Task: estimate the DFT-PBEsol result for NbNiPd (Pmmm) (1 + 1 superlattice).
Answer: density of states within about 0.4 eV of the Fermi energy 0.707 states/eV per atom

Q: What does rSCAN give for Nb4P2BN (P-6m2) (2 + 2 superlattice)?
A: The density of states within about 0.4 eV of the Fermi energy is 0.370 states/eV per atom.

Q: What does DFT-r2SCAN give for Mg4La6GaSn (Cmmm) (1 + 1 superlattice)?
A: The density of states within about 0.4 eV of the Fermi energy is 0.815 states/eV per atom.

Q: What does r2SCAN+D4 give for Cu3AsSe4 (P-43m)?
A: The density of states within about 0.4 eV of the Fermi energy is 0.435 states/eV per atom.

Task: estimate the r2SCAN-L result for Y10BC (P2/m) (1 + 1 superlattice).
Answer: density of states within about 0.4 eV of the Fermi energy 1.398 states/eV per atom

Q: What does OFR2 give for VCuIn (P4/nmm)?
A: The density of states within about 0.4 eV of the Fermi energy is 0.547 states/eV per atom.

Q: What does vdW-DF-cx give for Ti3Pt (Pm-3m)?
A: The density of states within about 0.4 eV of the Fermi energy is 1.522 states/eV per atom.

Q: What does r2SCAN+rVV10 give for TaNb2WGa2 (P4mm) (2 + 2 superlattice)?
A: The density of states within about 0.4 eV of the Fermi energy is 0.617 states/eV per atom.

Task: estimate the mTASK result for Sr3Pb3Sn2O2 (R-3m) (2 + 2 superlattice).
Answer: density of states within about 0.4 eV of the Fermi energy 0.209 states/eV per atom

Q: What does DFT-PBEsol give for PdAu2Se (Cmcm)?
A: The density of states within about 0.4 eV of the Fermi energy is 0.367 states/eV per atom.

Q: What does mBEEF give for Ag3In (I4/mmm)?
A: The density of states within about 0.4 eV of the Fermi energy is 0.277 states/eV per atom.

Task: estimate the DFT-HSE06 result for Pd2CuNiIn4Bi2 (P3m1) (1 + 1 superlattice).
Answer: density of states within about 0.4 eV of the Fermi energy 0.340 states/eV per atom

Task: estimate the DFT-PBEsol result for V4InGaC2 (P-6m2) (3 + 3 superlattice).
Answer: density of states within about 0.4 eV of the Fermi energy 0.605 states/eV per atom

Q: What does DFT (LDA) give for MoW (P4/mmm) (3 + 3 superlattice)?
A: The density of states within about 0.4 eV of the Fermi energy is 0.605 states/eV per atom.

Q: What does WC give for NbRuO4 (Cmmm) (1 + 1 superlattice)?
A: The density of states within about 0.4 eV of the Fermi energy is 0.706 states/eV per atom.

Task: estimate the DFT-PBEsol result for ordered NbTaAl0.5Ga0.5 (P-3m1) (2 + 2 superlattice).
Answer: density of states within about 0.4 eV of the Fermi energy 0.724 states/eV per atom

Task: estimate the WC result for cubic Laves phase TiCo2.
Answer: density of states within about 0.4 eV of the Fermi energy 1.418 states/eV per atom

Task: estimate the DFT-PBEsol result for Co4CuAg (P4/nmm) (2 + 2 superlattice).
Answer: density of states within about 0.4 eV of the Fermi energy 0.925 states/eV per atom, DOS spin polarization near EF -57.30 %, max. atomic spin moment ms 1.585 μ_B, MAE per atom (> 0 for easy axis) -0.051 meV per atom, MAE per unit volume (positive for easy-axis anisotropy) -0.698 MJ/m³ and orbital magnetic moment of the most magnetic element 0.061 μ_B

Q: What does SCAN+rVV10 give for hexagonal Ni3Sn (remark: doubtful: the average over energy may be far from the value at the Fermi level itself, and can even change the other way)?
A: The density of states within about 0.4 eV of the Fermi energy is 0.790 states/eV per atom.

Q: What does DFT-PBEsol give for Y2Hf4C3N3 (P2/m) (1 + 1 superlattice)?
A: The density of states within about 0.4 eV of the Fermi energy is 0.166 states/eV per atom.

Q: What does mBEEF give for ordered SrCuAl0.5Ga0.5N (P21/m) (2 + 2 superlattice)?
A: The density of states within about 0.4 eV of the Fermi energy is 0.270 states/eV per atom.

Q: What does WC give for TiRh4Zn2Al (P4/mmm)?
A: The density of states within about 0.4 eV of the Fermi energy is 0.251 states/eV per atom.

Task: estimate the DFT-PBEsol result for Co8FeAg (P2/m) (1 + 1 superlattice).
Answer: density of states within about 0.4 eV of the Fermi energy 1.042 states/eV per atom, DOS spin polarization near EF -65.03 % and max. atomic spin moment ms 2.640 μ_B

Task: estimate the DFT-r2SCAN result for Sc2BiSb (P3m1) (4 + 4 superlattice) (remark: doubtful: differences from other cells or methods may come from unequal k-meshes, smearings or other settings).
Answer: density of states within about 0.4 eV of the Fermi energy 0.218 states/eV per atom